Computed values

*Al(CH3)F2 → *Al(CH3)F + *F on RuAl(100) (Al-terminated); harmonic transition-state theory on r2SCAN+rVV10//rev-vdW-DF2 (remark: the same calculation in rev-vdW-DF2 missed its lab check on barriers); log10 of the forward rate constant in s⁻¹ (200 °C): 0.0; log10 of the forward rate constant in s⁻¹ (300 °C): 2.4; log10 of the forward rate constant in s⁻¹ (400 °C): 4.1; log10 of the backward rate constant in s⁻¹ (300 °C, per site at unit coverages): 10.4; log10 of the reaction probability per collision from the gas (300 °C): 0.0
In-Zn-O in the amorphous phase (In:Zn at. ratio 1:5), Zn atom (bonded to 4 O; 3.84 Å from the defect) at interstitial H (charge +1; as a hydroxyl; nearest metals Zn at 2.4 Å, In at 2.8 Å, Zn at 2.8 Å, Zn at 2.8 Å and In at 2.9 Å); r2SCAN meta-GGA (remark: such values missed their lab check; a learned potential made the glass; includes a lasting rearrangement of the glass); quadrupole coupling C_Q of ⁶⁷Zn: -24.2 MHz; field-gradient asymmetry η: 0.73